First-principles data

Crystal  Case  Functional  Remark  Result
low quartz SiO₂(10-10) with 7.6 vicinal silanols per square nanometre  etch step (*O)3Si(OH) + HCl(g) → (*O)2SiCl(OH) + *OH (HCl breaking the Si-O back bond), simulation box with 1.31 nm² in-plane area  r²SCAN+rVV10  -  Si-Cl distance at the transition state (a bond that the reaction forms) 2.37 Å; O-H distance at the transition state (a bond that the reaction forms) 0.99 Å; scissile Cl–H bond length in the transition structure 2.35 Å; scissile Si–O bond length in the transition structure 1.92 Å
dimer-reconstructed Si(100)-(2×1) surface with each dimer atom capped by one Cl  etch step Cl(g) → Cl (on its neighbour Si), with none of the surface's bonds parted (the first reaction of Cl• near the Si-Si back bond of (*Si)2(*SiCl)SiCl; doped with As; As in place of a subsurface Si, two bonds from the site), periodic surface cell, 1.18 nm² in area  r²SCAN+rVV10  the etchant has already bound at the start; the saddle may be that of another motion  Si-Cl separation at the saddle point (bond formed in the reaction) 2.56 Å; lower bound on the imaginary frequency of the transition state 68 cm⁻¹